DFT results

vdW-DF3-opt1 run on W₃AgRh₈ [P1, No. 1], near pair (remark: doubtful: it includes the strain energy of another functional's geometry) finished: pair interaction energy E_int (negative values indicate attraction) = -0.115 eV
r2SCAN+rVV10 run on MgNi₃B [Pm3̄m, No. 221], neutral antisite Ni on the Mg sublattice (Ni_Mg), 35 atoms/cell (remark: doubtful: the average over energy may be far from the value at the Fermi level itself, and can even change the other way) finished: density of states within about 0.4 eV of the Fermi energy = 0.627 states/eV per atom
HSE06 hybrid DFT run on La5B2N4O2 [P-1], neutral O vacancy, 26-atom cell finished: density of states within about 0.4 eV of the Fermi energy = 0.213 states/eV per atom
HSE06+D3(BJ) run on PtSTe [Pm, No. 6], Cl substitutional on S (Cl_S) (site 3 of 4), 1 of 16 replaced (remark: doubtful: it relaxed to a cell whose proportions differ from the given one's by over 8%) finished: substitutional energy = 0.5 eV
HISS run on BaGeP₂ [I4̄2d, No. 122], (110)-oriented surface, film 20.3 angstroms in thickness finished: VBM depth below vacuum = 4.2 eV
MS-PBEl run on Ca₂PtAu [Amm2, No. 38], (010)-oriented surface, film 3.9 angstroms in thickness (remark: doubtful: it includes the strain energy of another functional's geometry) finished: γ_surf = 0.8 J/m²
HSE06 hybrid DFT run on Cu7Al [Fm-3m] finished: density of states within about 0.4 eV of the Fermi energy = 0.214 states/eV per atom
WC run on Ba₃SrCa₂ [P4/mmm, No. 123], (110)-oriented surface, film 13.2 angstroms in thickness finished: density of states within about 0.2 eV of the Fermi energy = 1.188 states/eV per atom